Computed values

PET-OMAD-S (machine-learned potential) gives orthorhombic CuAuAgIn2Sn in Pmm2 an energy of mixing from Au2AgIn2Sn and Cu2AgIn2Sn in the P-4m2 structure of 4.014 meV/atom.
MACE-MPA-0 (machine-learned potential) predicts that SnSi2Ge6C in Cm has a bulk modulus of 66 GPa.
HSE06 predicts that PbO2 in Pnma (remark: doubtful: the average over energy may be far from the value at the Fermi level itself, and can even change the other way) has a density of states within about 0.4 eV of the Fermi level of 0.161 states/eV per atom.
HSEsol gives the (010) monoclinic Cu2SiS3 surface (film 11.0 angstroms in thickness) (remark: doubtful: it includes the strain energy of another functional's geometry) a surface energy of 0.56 J/m2.
AK13 predicts that orthorhombic CZTSe (Cu2ZnSnSe4) in Fmm2 has a median energy of the optical transitions of 3.359 eV.
PBEsol predicts that I substituting for Cl (site 3 of 4) in SrCl4 in P-1 (1 in 24) has a calculated widest gap near the Fermi level of 2.249 eV and a calculated gap between filled and empty levels of 2.249 eV.
PBEsol predicts that a S dopant on a C site in rhombohedral UB2C in R-3m (1/6 substitution) has a density of states within about 0.4 eV of the Fermi level of 1.023 states/eV per atom, a spin polarisation near the Fermi level of 26.26 %, a net spin moment of the cell of 7.731 μB and a largest spin moment on one atom of 1.240 μB.
WC predicts that a neutral Ni-site vacancy (site 1 of 3) in tetragonal La2Ni4AgP3 in P-4m2 (30-atom supercell, referenced to the pure elements) (remark: doubtful: it includes the strain energy of another functional's geometry) has a formation energy of 0.98 eV.